Simulation summary

rhombohedral Fe4CoGe2 [R-3m] | r2SCAN meta-GGA | interband imaginary permittivity ε″ at 3 eV: 12 | interband imaginary permittivity ε″ at 5 eV: 9.5
orthorhombic LaCuAu3 [Cmcm] | r2SCAN meta-GGA | interband imaginary permittivity ε″ at 0.5 eV: 74 | interband imaginary permittivity ε″ at 0.75 eV: 55 | interband imaginary permittivity ε″ at 1 eV: 39 | interband imaginary permittivity ε″ at 1.25 eV: 27 | interband imaginary permittivity ε″ at 1.5 eV: 19 | interband imaginary permittivity ε″ at 2 eV: 14
cubic MgMn4S8 [F-43m] | r2SCAN meta-GGA | interband imaginary permittivity ε″ at 0.5 eV: 29 | interband imaginary permittivity ε″ at 0.75 eV: 13 | interband imaginary permittivity ε″ at 1 eV: 5.5 | interband imaginary permittivity ε″ at 1.25 eV: 3.6 | interband imaginary permittivity ε″ at 1.5 eV: 6.4 | interband imaginary permittivity ε″ at 2 eV: 7.0
hexagonal InTaS2 [P63/mmc] | r2SCAN meta-GGA | interband imaginary permittivity ε″ at 3 eV: 7.0 | interband imaginary permittivity ε″ at 5 eV: 8.4
orthorhombic ZrPd2Si2 [Cmc21] | r2SCAN meta-GGA | interband imaginary permittivity ε″ at 0.5 eV: 41 | interband imaginary permittivity ε″ at 0.75 eV: 55 | interband imaginary permittivity ε″ at 1 eV: 37 | interband imaginary permittivity ε″ at 1.25 eV: 26 | interband imaginary permittivity ε″ at 1.5 eV: 24 | interband imaginary permittivity ε″ at 2 eV: 16
MgPd2Ag [P4/mmm] | r2SCAN meta-GGA | interband imaginary permittivity ε″ at 3 eV: 9.4 | interband imaginary permittivity ε″ at 5 eV: 4.5
monoclinic AgCoSe2 [C2/m] | r2SCAN meta-GGA | interband imaginary permittivity ε″ at 3 eV: 10 | interband imaginary permittivity ε″ at 5 eV: 7.3
trigonal LiBaPd2Ge2 [P-3m1] | r2SCAN meta-GGA | interband imaginary permittivity ε″ at 3 eV: 4.6 | interband imaginary permittivity ε″ at 5 eV: 6.6
orthorhombic HfIr6Al5 [Immm] | r2SCAN meta-GGA | interband imaginary permittivity ε″ at 0.5 eV: 43 | interband imaginary permittivity ε″ at 0.75 eV: 39 | interband imaginary permittivity ε″ at 1 eV: 23 | interband imaginary permittivity ε″ at 1.25 eV: 19 | interband imaginary permittivity ε″ at 1.5 eV: 16 | interband imaginary permittivity ε″ at 2 eV: 13
Sr2Mg2Pt [C2/c] | r2SCAN meta-GGA | interband imaginary permittivity ε″ at 0.5 eV: 76 | interband imaginary permittivity ε″ at 0.75 eV: 46 | interband imaginary permittivity ε″ at 1 eV: 29 | interband imaginary permittivity ε″ at 1.25 eV: 24 | interband imaginary permittivity ε″ at 1.5 eV: 17 | interband imaginary permittivity ε″ at 2 eV: 9.5
La2Au3Sn [Pmm2] | r2SCAN meta-GGA | interband imaginary permittivity ε″ at 3 eV: 9.3 | interband imaginary permittivity ε″ at 5 eV: 7.1
Sc3RuGa3Sn2 [P-62m] | r2SCAN meta-GGA | interband imaginary permittivity ε″ at 0.5 eV: 25 | interband imaginary permittivity ε″ at 0.75 eV: 24 | interband imaginary permittivity ε″ at 1 eV: 25 | interband imaginary permittivity ε″ at 1.25 eV: 22 | interband imaginary permittivity ε″ at 1.5 eV: 23 | interband imaginary permittivity ε″ at 2 eV: 18
tetragonal Pd5Pt4Al4 [I4/m] | r2SCAN meta-GGA | interband imaginary permittivity ε″ at 0.5 eV: 83 | interband imaginary permittivity ε″ at 0.75 eV: 37 | interband imaginary permittivity ε″ at 1 eV: 34 | interband imaginary permittivity ε″ at 1.25 eV: 28 | interband imaginary permittivity ε″ at 1.5 eV: 23 | interband imaginary permittivity ε″ at 2 eV: 18
MgHfZr [P4/nmm] | r2SCAN meta-GGA | interband imaginary permittivity ε″ at 3 eV: 14 | interband imaginary permittivity ε″ at 5 eV: 5.5
Sc4NiCu2Al [R-3m] | r2SCAN meta-GGA | interband imaginary permittivity ε″ at 3 eV: 11 | interband imaginary permittivity ε″ at 5 eV: 8.6
tetragonal Mg9In2Al [P4/mmm] | r2SCAN meta-GGA | interband imaginary permittivity ε″ at 0.5 eV: 68 | interband imaginary permittivity ε″ at 0.75 eV: 25 | interband imaginary permittivity ε″ at 1 eV: 61 | interband imaginary permittivity ε″ at 1.25 eV: 65 | interband imaginary permittivity ε″ at 1.5 eV: 28 | interband imaginary permittivity ε″ at 2 eV: 16
tetragonal TiPdZn6 [P4/mmm] | r2SCAN meta-GGA | interband imaginary permittivity ε″ at 3 eV: 14 | interband imaginary permittivity ε″ at 5 eV: 10
orthorhombic SrCa2Cu [Cmcm] | r2SCAN meta-GGA | interband imaginary permittivity ε″ at 3 eV: 2.8 | interband imaginary permittivity ε″ at 5 eV: 2.2
orthorhombic Sc3Cu2Zn9 [Immm] | r2SCAN meta-GGA | interband imaginary permittivity ε″ at 3 eV: 9.5 | interband imaginary permittivity ε″ at 5 eV: 8.2
rhombohedral Hf2CTe [R3m] | r2SCAN meta-GGA | interband imaginary permittivity ε″ at 0.5 eV: 6.6 | interband imaginary permittivity ε″ at 0.75 eV: 30 | interband imaginary permittivity ε″ at 1 eV: 27 | interband imaginary permittivity ε″ at 1.25 eV: 26 | interband imaginary permittivity ε″ at 1.5 eV: 20 | interband imaginary permittivity ε″ at 2 eV: 14
orthorhombic Sc2MgMo [Pmmm] | r2SCAN meta-GGA | interband imaginary permittivity ε″ at 3 eV: 13 | interband imaginary permittivity ε″ at 5 eV: 6.5
tetragonal La2RhPd3Ge4 [P-4m2] | r2SCAN meta-GGA | interband imaginary permittivity ε″ at 3 eV: 7.3 | interband imaginary permittivity ε″ at 5 eV: 7.8
monoclinic ordered Sc2Te2.5S0.5 [C2/m] | r²SCAN+rVV10 | interband imaginary permittivity ε″ at 3 eV: 7.7 | interband imaginary permittivity ε″ at 5 eV: 6.5
hexagonal Ti6RhP2 [P-62m] | r2SCAN meta-GGA | interband imaginary permittivity ε″ at 3 eV: 17 | interband imaginary permittivity ε″ at 5 eV: 8.5
Bi4As3Se [Pm] | r²SCAN+rVV10 | interband imaginary permittivity ε″ at 3 eV: 12 | interband imaginary permittivity ε″ at 5 eV: 2.7
rhombohedral Zr2VMo3 [R-3m] | r2SCAN meta-GGA | interband imaginary permittivity ε″ at 3 eV: 22 | interband imaginary permittivity ε″ at 5 eV: 14
monoclinic Ba5In4 [C2/m] | r2SCAN meta-GGA | interband imaginary permittivity ε″ at 3 eV: 9.0 | interband imaginary permittivity ε″ at 5 eV: 3.5
orthorhombic Ag5Zn2Sn [Immm] | r2SCAN meta-GGA | interband imaginary permittivity ε″ at 3 eV: 6.5 | interband imaginary permittivity ε″ at 5 eV: 3.6
orthorhombic Mg2PdPt [Cmmm] | r2SCAN meta-GGA | interband imaginary permittivity ε″ at 0.5 eV: 28 | interband imaginary permittivity ε″ at 0.75 eV: 31 | interband imaginary permittivity ε″ at 1 eV: 30 | interband imaginary permittivity ε″ at 1.25 eV: 23 | interband imaginary permittivity ε″ at 1.5 eV: 16 | interband imaginary permittivity ε″ at 2 eV: 13
La5Mg4Zn4 [I4/m] | r2SCAN meta-GGA | interband imaginary permittivity ε″ at 3 eV: 9.1 | interband imaginary permittivity ε″ at 5 eV: 4.5
tetragonal YIr4Si2 [P42/mnm] | r2SCAN meta-GGA | interband imaginary permittivity ε″ at 3 eV: 15 | interband imaginary permittivity ε″ at 5 eV: 8.0
monoclinic ZnSc6S5 [C2/m] | r2SCAN meta-GGA | interband imaginary permittivity ε″ at 3 eV: 4.7 | interband imaginary permittivity ε″ at 5 eV: 5.9